Within PBEsol, off-center H_Si in hexagonal VSi$_{2}$ [P6$_{2}$22] (remark: not checked against measurements) is found to have a formation energy above that of the most favorable H site, at the V-rich extreme where the formation energy of a native defect falls to zero of 0.54 eV.